Na<sub>2</sub>AcYTeS<sub>3</sub> (#6) was studied in r2SCAN meta-GGA, where its electron effective mass equals 0.57 m_e.
RbSrCaO<sub>6</sub>I (#146) was studied in TASK, where its electron effective mass equals 0.96 m_e.
Mo<sub>3</sub>S<sub>5</sub>Te (#8) was studied in rVV10, where its electron effective mass equals 0.73 m_e.
ordered Ga<sub>0.5</sub>Al<sub>0.5</sub>BP<sub>2</sub> (#38) was studied in DFT (PBEsol) (remark: doubtful), where its electron effective mass equals 0.48 m_e.
Cd<sub>2</sub>SnO<sub>4</sub> (cadmium tin oxide) (#12) was studied in r2SCAN+D3(BJ)-ATM, where its electron effective mass equals 0.20 m_e. Measurements on Cd2SnO4 (phase not stated) find an electron mass of 0.22 m_e (film, 2.8e+20 carriers per cm³, degenerate n-type, varies with carrier density).
Within PBEsol+U, AgMnAlTe3 (Cm) (remark: not the ground state) is found to have an electron effective mass of 0.10 m_e.
Within r2SCAN meta-GGA, Bi<sub>3</sub>SbS<sub>4</sub>O<sub>4</sub> (#38) (remark: doubtful: the gap is so narrow that the bands may be inverted) is found to have an electron effective mass of 0.36 m_e.
Within DFT (PBEsol), MnPtH<sub>6</sub> (manganese platinum hydride) (#148) (remark: doubtful: the gap is so narrow that the bands may be inverted) is found to have an electron effective mass of 0.81 m_e.
Within DFT (PBEsol), RbCsS (rubidium cesium sulfide) (#216) is found to have an electron effective mass of 0.34 m_e.
Within SOGGA, HgBe4STe4 (R3m) (remark: doubtful: the gap is so narrow that the bands may be inverted) is found to have an electron effective mass of 0.48 m_e.
Within HSE06+D3(BJ), ThSe<sub>2</sub>Cl<sub>2</sub> (#12) is found to have an electron effective mass of 0.38 m_e.
Within TM, RbCdIrBr<sub>5</sub>Cl (#1) (remark: doubtful) is found to have an electron effective mass of 3.01 m_e.